YCu$_5$(10$\bar{1}$0) (P6/mmm)/Ta$_2$O$_5$(100) (C2/c) interface; r2SCAN+rVV10 with HSE06 band edges (remark: this method failed a lab check: a barrier's change between two metals on one substrate); φ$_{Bn}$: 0.374 eV; φ$_{Bp}$: 4.31 eV
Pm-3m LaCd(100) on I-4 ZnIn2Te4(100); r2SCAN+rVV10; shortest nearest-neighbour distance across the interface: 3.02 Å; interface dipole (ID): -2.26 eV
Ca(100) (Fm$\bar{3}$m)/PtP$_2$(100) (Pa$\bar{3}$) stack; r2SCAN+rVV10; shortest nearest-neighbour distance across the interface: 2.69 Å; interface dipole (ID): -2.70 eV
Ca$_2$CuAl$_4$Ge$_2$ (#139); r²SCAN; r²SCAN adhesion energy per unit area on aluminum (111): 0.93 J/m2; r2SCAN interface energy with Al(111): 0.53 J/m2; adhesion-to-cohesion ratio for contact with aluminum (111) at the r²SCAN level: 0.494
InP(110)–Pt interface; r²SCAN; interface energy E$_{int}$: -1.20 J/m2
MoO$_2$(100) (P4$_2$/mnm)/Zn$_2$PN$_3$(100) (Cmc2$_1$) interface; r2SCAN+rVV10 with HSE06 band edges (remark: this method failed a lab check: a barrier's change between two metals on one substrate); φ$_{Bn}$: 2.88 eV; φ$_{Bp}$: 1.33 eV
FeNi$_3$(100) (Pm$\bar{3}$m)/Al$_2$O$_3$(01$\bar{1}$2) (R$\bar{3}$c) interface, lattice match 2; r2SCAN+rVV10 with HSE06 band edges (remark: this method failed a lab check: a barrier's change between two metals on one substrate); φ$_{Bn}$: 3.73 eV; φ$_{Bp}$: 4.47 eV
PbI$_2$(0001) (P6$_3$mc) [4H polytype]/GaAs(111)A (F$\bar{4}$3m), lattice match 3; r2SCAN+rVV10 with HSE06 band edges; valence band offset (film relative to the substrate): -2.08 eV; conduction band offset (film relative to the substrate): -1.18 eV
CdCl2 on SnSb2Te4; r2SCAN+rVV10; adhesion energy: 10.5 meV/Å^2; interlayer distance: 3.60 Å; interfacial dipole shift: -0.0380 eV
ZrN(100) (Fm$\bar{3}$m)/Cs$_2$ZrCl$_6$(100) (Fm$\bar{3}$m) stack; r2SCAN+rVV10; shortest nearest-neighbour distance across the interface: 2.78 Å; interface dipole (ID): 0.0280 eV
Fm-3m PtIn2(110) on I-42d AgGaSe2(101); r2SCAN+rVV10; shortest nearest-neighbour distance across the interface: 2.67 Å; interface dipole (ID): -0.369 eV
Sr$_3$MgO (#221); r2SCAN+rVV10; V/N: 29.5 Å3/atom